compound  symmetry  system  method  CBM effective mass [m₀]
CaPb₂Zr₃O₉  No. 99  fixed CaPb₂Ti₃O₉ cell  PBEsol  0.44